Calculated properties

Q: What does r²SCAN give for an O atom (neighbours Zn at 1.97 Å (which has 4 O), Zn at 1.97 Å (5 O), In at 2.16 Å (5 O), In at 2.21 Å (5 O); 3.61 Å from the defect) at an O vacancy (charge +2; the missing O was bonded to 2 In and 2 Zn; nearest metals Zn at 2.1 Å, Zn at 2.3 Å, In at 2.4 Å, In at 2.4 Å and Zn at 2.8 Å) in indium zinc oxide (amorphous, 1 In per 2 Zn) (remark: not checked against measurements; a learned potential made the glass; includes a lasting rearrangement of the glass; without the cell's charged background, about 0.2 eV higher per unit of positive charge; with the core hole its sign may differ)?
A: The initial-state O 1s binding-energy shift (relative to its element's mean in the defect-free film) is -0.15 eV and the initial-state O 1s binding-energy shift (relative to the same atom without the defect) is -0.58 eV.

Task: estimate the r²SCAN result for an O atom (bonded to 3 Ga; 3.81 Å from the defect) at an O vacancy (charge 0; the missing O was bonded to 3 Ga; nearest metals Ga at 1.5 Å, Ga at 1.7 Å, Ga at 2.9 Å, Ga at 3.0 Å and Zn at 3.5 Å) in gallium zinc oxide (amorphous, 5 Ga per 1 Zn) (remark: not checked against measurements; a learned potential made the glass; with the core hole its sign may differ).
Answer: initial-state O 1s binding-energy shift (relative to its element's mean in the defect-free film) -0.21 eV and initial-state O 1s binding-energy shift (relative to the same atom without the defect) -0.03 eV

Q: What does r²SCAN give for an O atom (bonded to 1 In, 1 Ga and 2 Zn; 3.97 Å from the defect) at an O vacancy holding one H (charge -1; as H on metal; the missing O was bonded to 1 In, 1 Ga and 2 Zn; nearest metals Ga at 1.7 Å, Zn at 1.9 Å, In at 2.1 Å, Zn at 2.2 Å and Zn at 3.4 Å) in InGaZnO4 (amorphous, quench rate = 270 K/ps) (remark: not checked against measurements; a learned potential made the glass; metals trap two of the electrons, and in HSE06 such forms are almost never as stable as charge +1; without the cell's charged background, about 0.2 eV higher per unit of positive charge; with the core hole its sign may differ)?
A: The initial-state O 1s binding-energy shift (relative to its element's mean in the defect-free film) is 0.11 eV and the initial-state O 1s binding-energy shift (relative to the same atom without the defect) is 0.01 eV.

Q: What does r²SCAN give for an O atom (bonded to 1 In and 2 Ga; 2.91 Å from the defect) at an O vacancy (charge 0; the missing O was bonded to 2 In and 1 Ga; nearest metals Ga at 1.4 Å, In at 2.1 Å, In at 2.5 Å, Ga at 2.9 Å and Ga at 3.3 Å) in indium gallium oxide (amorphous, 1 In per 2 Ga) (remark: not checked against measurements; a learned potential made the glass; with the core hole its sign may differ)?
A: The initial-state O 1s binding-energy shift (relative to its element's mean in the defect-free film) is 0.10 eV and the initial-state O 1s binding-energy shift (relative to the same atom without the defect) is 0.43 eV.

Q: What does r²SCAN give for an O atom (bonded to 3 Ga; 3.04 Å from the defect) at an O vacancy (charge +2; the missing O was bonded to 3 Ga; nearest metals Ga at 1.9 Å, Ga at 1.9 Å, Ga at 2.0 Å, Ga at 3.5 Å and Ga at 3.6 Å) in indium gallium oxide (amorphous, 1 In per 5 Ga) (remark: not checked against measurements; a learned potential made the glass; without the cell's charged background, about 0.2 eV higher per unit of positive charge; with the core hole its sign may differ)?
A: The initial-state O 1s binding-energy shift (relative to its element's mean in the defect-free film) is 0.10 eV and the initial-state O 1s binding-energy shift (relative to the same atom without the defect) is 0.42 eV.

Q: What does r²SCAN give for an O atom (neighbours Ga at 1.84 Å (which has 4 O), Zn at 1.99 Å (5 O), Zn at 1.99 Å (4 O), Zn at 2.11 Å (5 O)) in gallium zinc oxide (amorphous, 1 Ga per 5 Zn) (pristine structure from quench run 3) (remark: not checked against measurements; a learned potential made the glass)?
A: The initial-state O 1s binding-energy shift (relative to its element's mean in the defect-free film) is 0.22 eV.

Q: What does r²SCAN give for an O atom (bonded to 2 Ga and 1 Zn; 3.32 Å from the defect) at interstitial H (charge +1; as a hydroxyl; nearest metals Ga at 2.5 Å, Zn at 2.5 Å, Zn at 2.6 Å, In at 2.8 Å and Ga at 3.0 Å) in amorphous oxide with a metal composition of In:Ga:Zn = 1:2:1 (remark: not checked against measurements; a learned potential made the glass; without the cell's charged background, about 0.2 eV higher per unit of positive charge; with the core hole its sign may differ)?
A: The initial-state O 1s binding-energy shift (relative to its element's mean in the defect-free film) is 0.05 eV and the initial-state O 1s binding-energy shift (relative to the same atom without the defect) is -0.09 eV.

Task: estimate the r²SCAN result for an O atom (bonded to 2 In and 1 Ga; 2.51 Å from the defect) at interstitial H (charge -1; as H on metal; nearest metals In at 1.9 Å, In at 1.9 Å, In at 2.8 Å, Ga at 3.0 Å and Ga at 3.1 Å) in amorphous In-Ga-Zn oxide (In:Ga:Zn = 2:3:1) (remark: not checked against measurements; a learned potential made the glass; usually not the lowest form at this charge; includes a lasting rearrangement of the glass; without the cell's charged background, about 0.2 eV higher per unit of positive charge; with the core hole its sign may differ).
Answer: initial-state O 1s binding-energy shift (relative to its element's mean in the defect-free film) -0.36 eV and initial-state O 1s binding-energy shift (relative to the same atom without the defect) -0.21 eV

Q: What does r²SCAN give for an O atom (bonded to 4 Zn; 3.58 Å from the defect) at an O vacancy (charge +2; the missing O was bonded to 1 Ga and 2 Zn; nearest metals Ga at 2.3 Å, Zn at 2.4 Å, Zn at 2.9 Å, Ga at 2.9 Å and Ga at 3.1 Å) in gallium zinc oxide (amorphous, 1 Ga per 1 Zn) (remark: not checked against measurements; a learned potential made the glass; without the cell's charged background, about 0.2 eV higher per unit of positive charge; with the core hole its sign may differ)?
A: The initial-state O 1s binding-energy shift (relative to its element's mean in the defect-free film) is 0.75 eV and the initial-state O 1s binding-energy shift (relative to the same atom without the defect) is 0.33 eV.

Q: What does r²SCAN give for an O atom (bonded to 1 Ga and 2 Zn; 3.17 Å from the defect) at an O vacancy with one H 3.9 Å away (charge -1; as H on metal; the missing O was bonded to 4 Zn; the metals nearest to the vacant site are Zn at 1.6 Å, Zn at 1.8 Å, Zn at 1.9 Å, Zn at 2.1 Å and Zn at 2.9 Å) in gallium zinc oxide (amorphous, 1 Ga per 2 Zn) (remark: not checked against measurements; a learned potential made the glass; it may ionize in a larger cell; metals trap two of the electrons, and in HSE06 such forms are almost never as stable as charge +1; without the cell's charged background, about 0.2 eV higher per unit of positive charge; with the core hole its sign may differ)?
A: The initial-state O 1s binding-energy shift (relative to its element's mean in the defect-free film) is -0.47 eV and the initial-state O 1s binding-energy shift (relative to the same atom without the defect) is -0.29 eV.

Q: What does r²SCAN give for an O atom (bonded to 1 In and 1 Ga; to 2 In and 1 Ga without the defect; 1.60 Å from the defect) at interstitial H (charge -1; as a hydroxyl; nearest metals Ga at 2.3 Å, Ga at 2.5 Å, In at 2.6 Å, In at 3.1 Å and In at 3.2 Å) in amorphous oxide with a metal composition of In:Ga:Zn = 3:2:1 (remark: not checked against measurements; a learned potential made the glass; metals trap two of the electrons, and in HSE06 such forms are almost never as stable as charge +1; includes a lasting rearrangement of the glass; without the cell's charged background, about 0.2 eV higher per unit of positive charge; with the core hole its sign may differ)?
A: The initial-state O 1s binding-energy shift (relative to its element's mean in the defect-free film) is -0.38 eV and the initial-state O 1s binding-energy shift (relative to the same atom without the defect) is -0.65 eV.

Q: What does r²SCAN give for an O atom (bonded to 1 In and 3 Zn; to 2 In and 2 Zn without the defect; 2.39 Å from the defect) at an O vacancy (charge +2; the missing O was bonded to 4 Zn; nearest metals Zn at 2.0 Å, Zn at 2.1 Å, Zn at 2.1 Å, Zn at 2.3 Å and Ga at 3.3 Å) in amorphous In-Ga-Zn oxide (In:Ga:Zn = 5:1:6) (remark: not checked against measurements; a learned potential made the glass; without the cell's charged background, about 0.2 eV higher per unit of positive charge; with the core hole its sign may differ)?
A: The initial-state O 1s binding-energy shift (relative to its element's mean in the defect-free film) is 0.36 eV and the initial-state O 1s binding-energy shift (relative to the same atom without the defect) is 0.49 eV.

Task: estimate the r²SCAN result for an O atom (bonded to 3 In and 1 Ga; 2.72 Å from the defect) at an O vacancy (charge +2; the missing O was bonded to 3 In; nearest metals In at 2.2 Å, In at 2.5 Å, In at 3.1 Å, Ga at 3.5 Å and In at 3.5 Å) in amorphous oxide with a metal composition of In:Ga:Zn = 3:1:1 (remark: not checked against measurements; a learned potential made the glass; without the cell's charged background, about 0.2 eV higher per unit of positive charge; with the core hole its sign may differ).
Answer: initial-state O 1s binding-energy shift (relative to its element's mean in the defect-free film) 0.79 eV and initial-state O 1s binding-energy shift (relative to the same atom without the defect) 0.58 eV

Task: estimate the r²SCAN result for an O atom (bonded to 2 Ga and 1 Zn; to 3 Ga and 1 Zn without the defect; 2.59 Å from the defect) at an O vacancy (charge +2; the missing O was bonded to 2 Ga and 1 Zn; nearest metals Ga at 2.1 Å, Zn at 2.1 Å, Ga at 2.5 Å, Zn at 2.8 Å and Ga at 3.1 Å) in gallium zinc oxide (amorphous, 2 Ga per 1 Zn) (remark: not checked against measurements; a learned potential made the glass; includes a lasting rearrangement of the glass; without the cell's charged background, about 0.2 eV higher per unit of positive charge; with the core hole its sign may differ).
Answer: initial-state O 1s binding-energy shift (relative to its element's mean in the defect-free film) -0.14 eV and initial-state O 1s binding-energy shift (relative to the same atom without the defect) -0.56 eV

Task: estimate the r²SCAN result for an O atom (bonded to 4 In; 3.92 Å from the defect) at an O vacancy holding one H (charge -1; as H on metal; the missing O was bonded to 3 In; nearest metals In at 1.8 Å, In at 2.1 Å, In at 2.4 Å, In at 3.4 Å and In at 3.6 Å) in indium zinc oxide (amorphous, 5 In per 1 Zn) (remark: not checked against measurements; a learned potential made the glass; it may ionize in a larger cell; metals trap two of the electrons, and in HSE06 such forms are almost never as stable as charge +1; without the cell's charged background, about 0.2 eV higher per unit of positive charge; with the core hole its sign may differ).
Answer: initial-state O 1s binding-energy shift (relative to its element's mean in the defect-free film) -0.08 eV and initial-state O 1s binding-energy shift (relative to the same atom without the defect) -0.10 eV

Q: What does r²SCAN give for an O atom (bonded to 4 In; 3.67 Å from the defect) at interstitial H (charge -1; as a hydroxyl; nearest metals Ga at 2.5 Å, In at 2.5 Å, In at 2.9 Å, In at 2.9 Å and Ga at 2.9 Å) in amorphous In-Ga oxide (In:Ga = 2:1) (remark: not checked against measurements; a learned potential made the glass; metals trap two of the electrons, and in HSE06 such forms are almost never as stable as charge +1; includes a lasting rearrangement of the glass; without the cell's charged background, about 0.2 eV higher per unit of positive charge; with the core hole its sign may differ)?
A: The initial-state O 1s binding-energy shift (relative to its element's mean in the defect-free film) is 0.03 eV and the initial-state O 1s binding-energy shift (relative to the same atom without the defect) is 0.08 eV.

Task: estimate the r²SCAN result for an O atom (bonded to 3 Ga; 2.99 Å from the defect) at interstitial H (charge -1; as H on metal; nearest metals Ga at 1.6 Å, Zn at 2.7 Å, Ga at 3.1 Å, Ga at 3.2 Å and Zn at 3.3 Å) in amorphous oxide with a metal composition of In:Ga:Zn = 1:4:1 (remark: not checked against measurements; a learned potential made the glass; usually not the lowest form at this charge; without the cell's charged background, about 0.2 eV higher per unit of positive charge; with the core hole its sign may differ).
Answer: initial-state O 1s binding-energy shift (relative to its element's mean in the defect-free film) -0.05 eV and initial-state O 1s binding-energy shift (relative to the same atom without the defect) 0.03 eV

Q: What does r²SCAN give for an O atom (bonded to 2 In and 2 Zn; 3.35 Å from the defect) (the lower in shift of 2 such) at an O vacancy (charge 0; the missing O was bonded to 1 In and 2 Zn; nearest metals Zn at 1.7 Å, In at 1.8 Å, Zn at 2.3 Å, Zn at 3.4 Å and Zn at 3.5 Å) in indium zinc oxide (amorphous, 1 In per 1 Zn) (remark: not checked against measurements; a learned potential made the glass; the structure isn't a minimum in HSE06; with the core hole its sign may differ)?
A: The initial-state O 1s binding-energy shift (relative to its element's mean in the defect-free film) is -0.10 eV and the initial-state O 1s binding-energy shift (relative to the same atom without the defect) is -0.15 eV.

Q: What does r²SCAN give for an O atom (neighbours Zn at 1.87 Å (which has 4 O), Zn at 1.89 Å (4 O), In at 2.02 Å (6 O); 2.35 Å from the defect) at an O vacancy holding two H (charge 0; as two H on metals; the missing O was bonded to 2 In and 2 Zn; nearest metals Zn at 2.1 Å, Zn at 2.1 Å, In at 2.2 Å, In at 2.8 Å and Zn at 3.2 Å) in indium zinc oxide (amorphous, 1 In per 5 Zn) (remark: not checked against measurements; a learned potential made the glass; with the core hole its sign may differ)?
A: The initial-state O 1s binding-energy shift (relative to its element's mean in the defect-free film) is -0.89 eV and the initial-state O 1s binding-energy shift (relative to the same atom without the defect) is -0.48 eV.

Q: What does r²SCAN give for an O atom (bonded to 2 In and 2 Zn; 3.82 Å from the defect) at interstitial H (charge +1; as a hydroxyl; nearest metals Zn at 2.4 Å, Zn at 2.5 Å, Zn at 2.5 Å, In at 2.8 Å and Zn at 2.9 Å) in amorphous In-Zn oxide (In:Zn = 2:1) (remark: not checked against measurements; a learned potential made the glass; without the cell's charged background, about 0.2 eV higher per unit of positive charge; with the core hole its sign may differ)?
A: The initial-state O 1s binding-energy shift (relative to its element's mean in the defect-free film) is 0.54 eV and the initial-state O 1s binding-energy shift (relative to the same atom without the defect) is 0.13 eV.

Q: What does r²SCAN give for an O atom (bonded to 3 Ga; 3.26 Å from the defect) at an O vacancy (charge 0; the missing O was bonded to 3 Ga; nearest metals Ga at 1.4 Å, Ga at 1.7 Å, Ga at 2.3 Å, Ga at 3.0 Å and Ga at 3.6 Å) in non-crystalline Ga2O3 (remark: not checked against measurements; a learned potential made the glass; with the core hole its sign may differ)?
A: The initial-state O 1s binding-energy shift (relative to its element's mean in the defect-free film) is 0.05 eV and the initial-state O 1s binding-energy shift (relative to the same atom without the defect) is -0.17 eV.

Q: What does r²SCAN give for an O atom (bonded to 1 Ga and 2 Zn; to 1 Ga and 3 Zn without the defect; 1.68 Å from the defect) at interstitial H (charge +1; as a hydroxyl; nearest metals Zn at 2.5 Å, Ga at 2.7 Å, In at 2.8 Å, Zn at 3.0 Å and Zn at 3.1 Å) in amorphous oxide with a metal composition of In:Ga:Zn = 1:3:6 (remark: not checked against measurements; a learned potential made the glass; without the cell's charged background, about 0.2 eV higher per unit of positive charge; with the core hole its sign may differ)?
A: The initial-state O 1s binding-energy shift (relative to its element's mean in the defect-free film) is 0.02 eV and the initial-state O 1s binding-energy shift (relative to the same atom without the defect) is -0.25 eV.

Q: What does r²SCAN give for an O atom (bonded to 1 In and 3 Zn; 3.00 Å from the defect) at an O vacancy (charge +2; the missing O was bonded to 2 In and 2 Zn; nearest metals Zn at 2.3 Å, In at 2.3 Å, In at 2.3 Å, Zn at 2.8 Å and Zn at 3.2 Å) in amorphous In-Ga-Zn oxide (In:Ga:Zn = 1:1:2) (remark: not checked against measurements; a learned potential made the glass; without the cell's charged background, about 0.2 eV higher per unit of positive charge; with the core hole its sign may differ)?
A: The initial-state O 1s binding-energy shift (relative to its element's mean in the defect-free film) is 0.30 eV and the initial-state O 1s binding-energy shift (relative to the same atom without the defect) is 0.44 eV.

Task: estimate the r²SCAN result for an O atom (bonded to 3 In; 3.47 Å from the defect) at an O vacancy with one H 2.6 Å away (charge -1; as H on metal; the missing O was bonded to 2 In and 2 Zn; the metals nearest to the vacant site are Zn at 1.6 Å, In at 1.9 Å, In at 2.1 Å, Zn at 2.5 Å and Zn at 3.5 Å) in amorphous In-Ga-Zn oxide (In:Ga:Zn = 2:1:1) (remark: not checked against measurements; a learned potential made the glass; metals trap two of the electrons, and in HSE06 such forms are almost never as stable as charge +1; without the cell's charged background, about 0.2 eV higher per unit of positive charge; with the core hole its sign may differ).
Answer: initial-state O 1s binding-energy shift (relative to its element's mean in the defect-free film) -0.30 eV and initial-state O 1s binding-energy shift (relative to the same atom without the defect) 0.13 eV

Q: What does r²SCAN give for an O atom (bonded to 1 In, 2 Ga and 1 Zn; 3.78 Å from the defect) at interstitial H (charge -1; as a hydroxyl; nearest metals Zn at 2.5 Å, Zn at 2.6 Å, Zn at 2.6 Å, Ga at 2.7 Å and In at 2.7 Å) in amorphous oxide with a metal composition of In:Ga:Zn = 2:1:3 (remark: not checked against measurements; a learned potential made the glass; it may ionize in a larger cell; metals trap two of the electrons, and in HSE06 such forms are almost never as stable as charge +1; without the cell's charged background, about 0.2 eV higher per unit of positive charge; with the core hole its sign may differ)?
A: The initial-state O 1s binding-energy shift (relative to its element's mean in the defect-free film) is 0.86 eV and the initial-state O 1s binding-energy shift (relative to the same atom without the defect) is -0.03 eV.

Q: What does r²SCAN give for an O atom (bonded to 1 In and 2 Zn; 3.47 Å from the defect) at an O vacancy holding one H (charge -1; as H on metal; the missing O was bonded to 1 In and 3 Zn; nearest metals Zn at 1.5 Å, Zn at 1.9 Å, In at 2.2 Å, Zn at 2.7 Å and Zn at 2.9 Å) in indium zinc oxide (amorphous, 1 In per 3 Zn) (remark: not checked against measurements; a learned potential made the glass; it may ionize in a larger cell; metals trap two of the electrons, and in HSE06 such forms are almost never as stable as charge +1; without the cell's charged background, about 0.2 eV higher per unit of positive charge; with the core hole its sign may differ)?
A: The initial-state O 1s binding-energy shift (relative to its element's mean in the defect-free film) is -0.69 eV and the initial-state O 1s binding-energy shift (relative to the same atom without the defect) is 0.04 eV.

Q: What does r²SCAN give for an O atom (neighbours Ga at 1.85 Å (which has 4 O), Zn at 2.04 Å (3 O), In at 2.18 Å (5 O), Zn at 2.43 Å (5 O); 3.59 Å from the defect) at an O vacancy with one H 3.5 Å away (charge -1; as H on metal; the missing O was bonded to 2 In and 1 Zn; the metals nearest to the vacant site are In at 1.6 Å, Zn at 1.7 Å, Zn at 1.8 Å, In at 3.6 Å and Zn at 4.0 Å) in amorphous oxide with a metal composition of In:Ga:Zn = 2:1:2 (remark: not checked against measurements; a learned potential made the glass; metals trap two of the electrons, and in HSE06 such forms are almost never as stable as charge +1; without the cell's charged background, about 0.2 eV higher per unit of positive charge; with the core hole its sign may differ)?
A: The initial-state O 1s binding-energy shift (relative to its element's mean in the defect-free film) is 0.08 eV and the initial-state O 1s binding-energy shift (relative to the same atom without the defect) is -0.31 eV.

Q: What does r²SCAN give for an O atom (bonded to 3 In and 1 Ga; 3.77 Å from the defect) at an O vacancy holding one H (charge -1; as H on metal; the missing O was bonded to 1 In and 2 Ga; nearest metals Ga at 1.6 Å, Ga at 1.6 Å, In at 2.3 Å, In at 3.4 Å and Ga at 3.6 Å) in indium gallium oxide (amorphous, 1 In per 1 Ga) (remark: not checked against measurements; a learned potential made the glass; metals trap two of the electrons, and in HSE06 such forms are almost never as stable as charge +1; without the cell's charged background, about 0.2 eV higher per unit of positive charge; with the core hole its sign may differ)?
A: The initial-state O 1s binding-energy shift (relative to its element's mean in the defect-free film) is 0.45 eV and the initial-state O 1s binding-energy shift (relative to the same atom without the defect) is 0.02 eV.

Q: What does r²SCAN give for an O atom (neighbours Ga at 1.84 Å (which has 4 O), Zn at 1.95 Å (4 O), Zn at 1.98 Å (5 O), Zn at 2.29 Å (4 O); 3.01 Å from the defect) at interstitial H (charge -1; as H on metal; nearest metals Zn at 1.6 Å, Zn at 1.7 Å, In at 2.9 Å, In at 2.9 Å and Zn at 3.0 Å) in amorphous In-Ga-Zn oxide (In:Ga:Zn = 1:1:4) (remark: not checked against measurements; a learned potential made the glass; usually not the lowest form at this charge; without the cell's charged background, about 0.2 eV higher per unit of positive charge; with the core hole its sign may differ)?
A: The initial-state O 1s binding-energy shift (relative to its element's mean in the defect-free film) is 0.26 eV and the initial-state O 1s binding-energy shift (relative to the same atom without the defect) is 0.18 eV.